First-principles data

Compound & Symmetry & System & Functional & Result \\
\hline
MgZnO$_{2}$ & R$\bar{3}$m & at the lattice parameters of MgMnO$_{2}$ & PBE & mean distance to the nearest neighbour 2.172 Å; mean distance from the Zn site to its 6 nearest neighbours 2.208 Å \\
Pt$_{2}$GeSi & P2$_{1}$/m & at the lattice parameters of Ni$_{2}$GeSi & PBEsol & mean distance to the nearest neighbour 2.339 Å; mean distance from the Pt site to its 10 nearest neighbours 2.512 Å \\
HgInGaTe$_{4}$ & I$\bar{4}$ & (001)-plane biaxial strain: +2.25%, cell clamped out of plane & PBE & mean distance to the nearest neighbour 2.744 Å; shortest distance from Ga to its first shell of neighbours 2.685 Å; longest distance from Ga to its first shell of neighbours 2.685 Å \\
La11Ni4In9 & Cmmm & +3.38% shear strain between [001] and [010] & PBEsol & mean distance to the nearest neighbour 2.974 Å; shortest distance from In to its first shell of neighbours 2.938 Å; longest distance from In to its first shell of neighbours 3.782 Å \\
Hf$_{2}$SnSiO$_{8}$ & I$\bar{4}$m2 & (001)-plane biaxial strain: +3%, cell clamped out of plane & LDA & mean distance to the nearest neighbour 1.855 Å; shortest distance from Hf to its first shell of neighbours 2.097 Å; longest distance from Hf to its first shell of neighbours 2.237 Å \\
Zn2STe & P3m1 & -2.25% uniaxial strain along [1-100], other dimensions held & PBEsol & mean distance to the nearest neighbour 2.395 Å; shortest distance from S to its first shell of neighbours 2.291 Å; longest distance from S to its first shell of neighbours 2.403 Å \\
LiAgGa$_{2}$S$_{4}$ & I$\bar{4}$2m & (001)-plane biaxial strain: +2.4%, cell clamped out of plane & PBEsol & mean distance to the nearest neighbour 2.361 Å; shortest distance from Ga to its first shell of neighbours 2.321 Å; longest distance from Ga to its first shell of neighbours 2.321 Å \\
GaAl$_{2}$N$_{3}$ & P3m1 & (0001)-plane biaxial strain: +1%, cell clamped out of plane & PBEsol & mean distance to the nearest neighbour 1.916 Å; shortest distance from Al to its first shell of neighbours 1.907 Å; longest distance from Al to its first shell of neighbours 1.918 Å \\
MnFeCo$_{3}$Ni$_{3}$ & P$\bar{4}$m2 & (001)-plane biaxial strain: +2%, cell clamped out of plane & PBE & mean distance to the nearest neighbour 2.519 Å; shortest distance from Ni to its first shell of neighbours 2.509 Å; longest distance from Ni to its first shell of neighbours 2.568 Å \\
Si3GeO8 & Pmmm & +1.5% uniaxial strain along [100], other dimensions held & r²SCAN & mean distance to the nearest neighbour 1.793 Å; shortest distance from O to its first shell of neighbours 1.771 Å; longest distance from O to its first shell of neighbours 1.887 Å \\
BaPd$_{2}$Sb$_{2}$ & P4/mmm & (001)-plane biaxial strain: +2%, cell clamped out of plane & PBEsol & mean distance to the nearest neighbour 2.903 Å; shortest distance from Sb to its first shell of neighbours 2.728 Å; longest distance from Sb to its first shell of neighbours 3.143 Å \\
KGaSSe & - & sheet & PBE & mean distance to the nearest neighbour 2.792 Å; height between the outermost atoms 5.528 Å; lattice constant a 4.567 Å; mean distance from the K site to its 4 nearest neighbours 3.263 Å \\